Calculated properties

HISS predicts that the C–H complex (C_O–H_i) in HfZrO4 in Pc (O position, neighbour shell 1 Hf + 2 Zr averaging 2.11 Å, spin moment 0 μB at q = +1, 1 μB at q = 0) (remark: a lower electronic state was found; one charge is never the lowest (negative U); the carrier changes its orbital on the way; one vibration describes it poorly; from an extrapolated curve; such barriers missed their lab check, and real ones can be far lower) has a classical capture barrier from the configuration-coordinate curves (electron capture at charge +1) of 0.13 eV and a Marcus capture barrier (electron capture at charge +1) of 0.02 eV.
r2SCAN predicts that Ta on Al's site in wurtzite AlN in P63mc (net spin 0 μB at charge +2 and 1 μB at charge +1) (remark: from an extrapolated curve; such barriers missed their lab check, and real ones can be far lower) has a classical capture barrier from the configuration-coordinate curves (electron capture at charge +2) of 0.65 eV.
DD-r²SCAN gives the Hf–vacancy complex (Hf_Ga–V_Ga) in beta-Ga2O3 (4-fold O-coordinated Ga site (mean distance 1.84 Å) and 4-fold O-coordinated Ga site (mean distance 1.84 Å), total magnetic moment 2 μB for q = +2 and 1 μB for q = +1) (remark: one charge is never the lowest (negative U); the pair isn't bound at some charges; the carrier changes its orbital on the way; one vibration describes it poorly; from an extrapolated curve; such barriers missed their lab check, and real ones can be far lower) a classical capture barrier from the configuration-coordinate curves (electron capture at charge +2) of 0.15 eV.
DD-r²SCAN gives the Li–Mg complex (Li_Ga–Mg_Ga) in GaN (total magnetic moment 1 μB for q = 0 and 2 μB for q = -1, metastable configuration at q = -1) (remark: from an extrapolated curve; such barriers missed their lab check, and real ones can be far lower) a classical capture barrier from the configuration-coordinate curves (hole capture at charge -1) of 1.29 eV.
DD-r²SCAN predicts that the Zr–vacancy complex (Zr_Si–V_Si) in α-quartz SiO2 in P3221 (overall spin moment 1 μB when the defect charge is +1, 0 μB when it is 0) (remark: from an extrapolated curve; such barriers missed their lab check, and real ones can be far lower) has a classical capture barrier from the configuration-coordinate curves (hole capture at charge 0) of 0.15 eV.
DD-r²SCAN predicts that Zn on Ga's site next to a vacancy of Ga in InGaZnO4 in P2/m (with its cations ordered, net spin 1 μB at charge -1 and 0 μB at charge -2) (remark: one charge is never the lowest (negative U); the spin is unsure; the pair isn't bound at some charges; one vibration describes it poorly; such barriers missed their lab check, and real ones can be far lower) has a classical capture barrier from the configuration-coordinate curves (electron capture at charge -1) of 0.04 eV, a Marcus capture barrier (electron capture at charge -1) of 0.03 eV and a Marcus capture barrier (hole capture at charge -2) of 0.23 eV.
HISS gives the W–vacancy complex (W_Hf–V_Hf) in m-HfO2 (overall spin moment 0 μB when the defect charge is 0, 1 μB when it is -1) (remark: one charge is never the lowest (negative U); the carrier changes its orbital on the way; one vibration describes it poorly; the host also self-traps holes; such barriers missed their lab check, and real ones can be far lower) a classical capture barrier from the configuration-coordinate curves (hole capture at charge -1) of 0.66 eV.
r2SCAN gives the Be–Cl complex (Be_Si–Cl_C) in 4H-SiC in P63mc (C on h and Si on k, m = 0 μB at charge +1, m = 1 μB at charge 0, q = +1 in a metastable configuration) (remark: depends on the cell's size; the carrier changes its orbital on the way; from an extrapolated curve; such barriers missed their lab check, and real ones can be far lower) a classical capture barrier from the configuration-coordinate curves (electron capture at charge +1) of 0.00 eV.
DD-r²SCAN gives a vacancy of Si in ZrSiO4 in I41/amd (net spin 1 μB at charge -1 and 0 μB at charge -2, in a metastable form at charge -1) (remark: one charge is never the lowest (negative U); such barriers missed their lab check, and real ones can be far lower) a classical capture barrier from the configuration-coordinate curves (electron capture at charge -1) of 1.62 eV, a Marcus capture barrier (electron capture at charge -1) of 0.66 eV and a Marcus capture barrier (hole capture at charge -2) of 0.42 eV.
r2SCAN predicts that a Fe-on-Ti substitution in anatase TiO2 in I41/amd (overall spin moment 3 μB when the defect charge is +1, 4 μB when it is 0) (remark: the same atoms are lower as another defect; the host also self-traps holes; from an extrapolated curve; such barriers missed their lab check, and real ones can be far lower) has a classical capture barrier from the configuration-coordinate curves (hole capture at charge 0) of 0.00 eV.
HSE06 gives a Co-on-In substitution in bixbyite In2O3 in Ia-3 (In site, CN = 6 (O), d_avg = 2.18 Å, M = 3 μB (q = +1), 4 μB (q = 0), metastable at q = +1) (remark: such barriers missed their lab check, and real ones can be far lower) a classical capture barrier from the configuration-coordinate curves (electron capture at charge +1) of 0.16 eV and a Marcus capture barrier (electron capture at charge +1) of 0.37 eV.
DD-r²SCAN predicts that C on Si's site in beta-Si3N4 in P63/m (net spin 1 μB at charge +1 and 0 μB at charge 0) (remark: one vibration describes it poorly; from an extrapolated curve; such barriers missed their lab check, and real ones can be far lower) has a classical capture barrier from the configuration-coordinate curves (hole capture at charge 0) of 0.04 eV and a Marcus capture barrier (hole capture at charge 0) of 0.02 eV.